When the product complex of the gas-phase ligand exchange Rh(Me-amd)(CO)2 + Al(CH3)3 → Rh(CH3)(CO)2 + Al(Me-amd)(CH3)2 (singlet; Me-amd: N,N'-dimethylacetamidinate) is calculated with PW6B95-D3(BJ)//ωB97X-D3(BJ) (remark: not checked against measurements), the ΔH(298 K) relative to separated reactants is -149.5 kJ mol⁻¹. When F substituting for N at a mixed (a+c) threading dislocation in hexagonal GaN in P63mc, hexagonal (Burgers vector b = 1/3⟨11-23⟩, ξ ∥ [0001], glide plane (1-100), most stable core structure found, defect spacing of 10.4 Å along the dislocation line) is calculated with r2SCAN, the nearest-neighbor distance of F in bulk, q = +2 is 2.21 Å and the q_Löwdin(F), bulk, defect charge +2 is -0.41 e. We ran harmonic transition-state theory on r²SCAN+rVV10//rev-vdW-DF2 on MoOCl4(ads) → MoOCl3(ads) + Cl(ads) on Mo(321) at a Si precoverage of 5.4 nm⁻² (surface cell area 1.11 nm²) (remark: the same calculation in rev-vdW-DF2 missed its lab check on clean surfaces' barriers; may be too fast, as any rise to the separated fragments isn't counted; further bonds break past the saddle) and found that its log₁₀ of the surface reaction probability per collision from the gas phase at 300 °C is 0.0. We ran HSE06 on r²SCAN geometries on an O atom (bonded to 3 Ga; 3.59 Å from the defect) at interstitial H (charge +1; as a hydroxyl; nearest metals Ga at 2.3 Å, Ga at 2.5 Å, Zn at 2.6 Å, Ga at 2.6 Å and Zn at 3.1 Å) in amorphous Ga-Zn oxide (Ga:Zn = 5:1) (remark: such values missed their lab check; a learned potential made the glass) and found that its ¹⁷O quadrupolar coupling constant C_Q is -5.82 MHz. When Si on C's site next to Si on C's site in 4H-SiC in P63mc (4H polytype, charge +2, Cs symmetry, local vibrational mode: the 2nd highest of 3, mostly of atoms other than the defect's Si, in a phonon gap) is calculated with HSE06 at r²SCAN's lattice (remark: its lab check passed, but had no case like this), the wave number within the harmonic approximation is 664 cm-1. We ran HSE06 (partly with r²SCAN force constants) + T-matrix and Boltzmann transport on cobalt replacing tin in rutile SnO2 (defect conc. 1E20/cm³, zero charge, 1 unpaired e⁻, directional avg.) (remark: the same calculation in r2SCAN missed its lab check; leaves out scattering by the defect's spin or reorientation) and found that its lattice contribution to the thermal conductivity at 200 K is 62.6 W/mK, its lattice contribution to the thermal conductivity at 400 K is 29.5 W/mK and its lattice contribution to the thermal conductivity at 600 K is 19.3 W/mK. We ran PBEsol on rescaled r²SCAN geometries on a free-standing [100] NW (diameter 1.34 nm) of tetragonal Os2Al3 in I4/mmm, tetragonal (32 atoms per unit cell, composition Al19Os13) (remark: functionals differ widely on its moments; its moments gain little, and may vanish with more k-points) and found that its g(E_F), electronic density of states per atom at the Fermi level is 0.597 states/(eV atom). We ran HSE06 on a complex of scandium replacing hafnium and the oxygen vacancy in ordered Hf0.5Zr0.5O2 in Pc, monoclinic (polar orthorhombic phase, Hf and Zr in alternate (001) planes, charge 0, spin 1/2, on the O site with 2 Hf and 1 Zr at a mean 2.11 Å, about C1 symmetry, nucleus: O with 2 Hf at 2.09 to 2.34 Å and 2 Zr at 2.18 to 2.22 Å, 2.22 Å from the atom with the most spin) (remark: the sign means little, as η is near 1) and found that its e²qQ/h for ¹⁷O is -0.97 MHz and its asymmetry parameter η is 0.95. We ran PBEsol on Ti randomly substituted for Zr in cubic ZrN in Fm-3m, cubic (6% of Zr sites, equivalent to 2.9 per 100 total lattice sites) and found that its crystal density is 7.30 g/cm³ and its volume change relative to the perfect crystal with the same number of lattice sites (uncertainty at least 0.5 percentage points) is -1.1 %. When an ordered monolayer of the thiol C11H25NS (R-SH → RS* + ½ H2, R = 11-aminoundecyl) on Ta(110) (clean surface) (packing density 3.72 molecules/nm², 2 per supercell) is calculated with optB88-vdW on rev-vdW-DF2 geometries (remark: not checked against measurements; noisy by about 0.05 eV), the work function of the bare surface is 4.99 eV. We ran HISS on a complex of silver replacing zinc and the zinc vacancy in B4 ZnO (total magnetic moment 1 μB for q = 0 and 0 μB for q = -1) and found that its mass-weighted lattice relaxation ΔQ between the 0 and -1 charge states is 2.59 amu^½ Å and its maximum atomic displacement between charge states 0 and -1 is 0.15 Å. We ran HSE06 on r²SCAN geometries on an O atom (bonded to 2 Ga and 1 Zn; 3.76 Å from the defect) at interstitial H (charge -1; as a hydroxyl; nearest metals Zn at 2.4 Å, Ga at 2.4 Å, Zn at 2.5 Å, Zn at 2.6 Å and Ga at 2.6 Å) in amorphous In-Ga-Zn oxide (In:Ga:Zn = 1:3:6) (remark: such values missed their lab check; a learned potential made the glass; metals trap two of the electrons, and in HSE06 such forms are almost never as stable as charge +1; includes a lasting rearrangement of the glass) and found that its ¹⁷O quadrupolar coupling constant C_Q is 6.26 MHz.